With DFT (LDA), we obtain for neutral interstitial In (In_i) in rhombohedral indium gallium sulfide InGa3S6 (No. 146) (supercell size: 30 atoms, reference: pure elements) (remark: doubtful: it includes the strain energy of another functional's geometry) a defect formation energy of 0.45 eV. Calculations on neutral Se on the S site (Se_S) in trigonal SSeW (No. 164) (supercell size: 24 atoms, reference: pure elements) with DFT-PBE (remark: doubtful: it includes the strain energy of another functional's geometry) yield a defect formation energy of 0.57 eV. Calculations on a neutral vacant Se site (Va_Se) in tetragonal barium copper selenide BaCu2Se2 (No. 139) (supercell size: 25 atoms, reference: pure elements) with optB88-vdW yield a defect formation energy of 2.22 eV. With MACE-MPA-0 (machine-learned potential), we obtain for a neutral Li interstitial defect (Li_i) in trigonal GeSiSn2 (No. 156) (supercell size: 36 atoms, reference: pure elements) a defect formation energy of -0.18 eV.